| compound | symmetry | method | shear modulus G [GPa] | Young's modulus [GPa] | Poisson ratio | theoretical density [g/cc] | K [GPa] | A^U | expt. |
|---|---|---|---|---|---|---|---|---|---|
| CaH4P2O8 | P-1 | r²SCAN | 16.1 | 39.8 | 0.24 | 2.39 | 19.1 | 2.6 | density 2.58 g/cm³ (triclinic) |
| SrAgSb | P6₃/mmc | r2SCAN+rVV10 | 32.2 | 79.4 | 0.23 | 6.27 | 45.4 | 0.50 | - |
| Ca(OH)I | C2/m | r2SCAN+rVV10 | 12.4 | 32.8 | 0.33 | 3.71 | 30.2 | 1.1 | - |
| NbMoSi₄ | P2 | r²SCAN | 159 | 377 | 0.19 | 5.99 | 199 | 0.03 | - |
| Rb₃PdH₅ | P4/mbm | r²SCAN | 8.2 | 21.0 | 0.28 | 3.40 | 16.0 | 0.44 | - |
| KHg₂InS₄ | I222 | r2SCAN+rVV10 | 12.8 | 33.1 | 0.29 | 5.30 | 22.8 | 1.4 | - |
| SrPdInGa | R3m | r²SCAN | 26.0 | 67.5 | 0.30 | 6.32 | 53.0 | 0.27 | - |
| Ca₃Mg | P4/mmm | r²SCAN | 11.2 | 28.6 | 0.28 | 1.61 | 21.2 | 4.2 | - |
| magnesium hexafluoroarsenate (Mg(AsF₆)₂) | P1̄ | r2SCAN+rVV10 | 20.4 | 48.8 | 0.20 | 3.80 | 24.8 | 0.68 | - |
| Ba2OS | Pmn21 | r2SCAN+rVV10 | 24.0 | 62.6 | 0.30 | 4.97 | 52.5 | 0.25 | - |
| SrGe2O3S2 | P21/c | r²SCAN | 21.5 | 55.3 | 0.29 | 3.85 | 41.3 | 0.76 | SrGe2O3S2 (monoclinic): density 3.882 g/cm³ (calculated from X-ray cell) |
| Hf₂Ni₉Sb | P4/mmm | r²SCAN | 92.4 | 239 | 0.29 | 11.1 | 194 | 0.21 | - |
| La₅Ge₂C₂ | Pbam | r²SCAN | 30.0 | 76.7 | 0.28 | 6.20 | 57.0 | 0.48 | - |
| Cr3Rh5 | Amm2 | r²SCAN | 111 | 282 | 0.27 | 10.3 | 208 | 0.29 | - |
| Fe3PdP2 | Pmc21 | r²SCAN | 90.5 | 233 | 0.29 | 7.84 | 181 | 0.05 | - |
| YMg11Au | C2/m | r²SCAN | 32.9 | 80.1 | 0.22 | 3.16 | 47.2 | 0.19 | - |
| lambda-praseodymium borate | - | r²SCAN | 56.8 | 147 | 0.30 | 5.51 | 116 | 0.71 | - |
| YCu₄Al₈ | I4/mmm | r²SCAN | 72.5 | 179 | 0.24 | 4.77 | 114 | 0.03 | - |
| Zr₆C₂N | P4₂/mnm | r²SCAN | 94.3 | 238 | 0.26 | 6.42 | 168 | 0.33 | - |
| RhPd5 | P4/mmm | r²SCAN | 70.7 | 189 | 0.33 | 11.8 | 190 | 0.85 | - |
| Pd₂Pt₃In₂ | C2/m | r²SCAN | 36.6 | 103 | 0.40 | 14.8 | 176 | 1.8 | - |
| Zr4Rh2N | Fd-3m | r²SCAN | 66.0 | 176 | 0.33 | 8.16 | 176 | 0.14 | - |
| BaPdZn₂ | Cmcm | r²SCAN | 20.4 | 53.6 | 0.31 | 6.63 | 47.0 | 0.76 | - |
| ScPtIn5 | P4/mmm | r²SCAN | 23.5 | 64.0 | 0.36 | 8.64 | 79.0 | 0.80 | - |
| LiRh₂Si₂ | P4/mbm | r²SCAN | 76.2 | 200 | 0.31 | 6.68 | 179 | 0.53 | - |
| V₅In | Cmmm | r²SCAN | 78.4 | 197 | 0.25 | 6.86 | 132 | 0.36 | - |
| AgB₃O₅ | Pna2₁ | r²SCAN | 39.5 | 106 | 0.34 | 3.97 | 110 | 4.4 | - |
| lutetium tetraboride (LuB₄) | P4/mbm | r²SCAN | 133 | 322 | 0.21 | 7.43 | 187 | 0.82 | density 7.52 g/cm³ (tetragonal) |
| TiO(SO4) | C2/c | r²SCAN | 47.8 | 117 | 0.23 | 3.16 | 59.4 | 1.6 | TiO(SO4) (phase not stated): density 2.96 g/cm³ |
| Pt₅Zn₆ | Immm | r²SCAN | 42.1 | 116 | 0.38 | 13.9 | 161 | 5.8 | - |
| beta-zinc metaphosphate | - | r²SCAN | 17.3 | 44.4 | 0.29 | 3.11 | 34.0 | 2.7 | ZnP2O6 (amorphous): density 2.88 g/cm³ (melt-quenched glass) |
| NiCo₅O₁₂ | P1̄ | r2SCAN+U+rVV10 | 46.3 | 117 | 0.26 | 5.12 | 46.2 | 11 | - |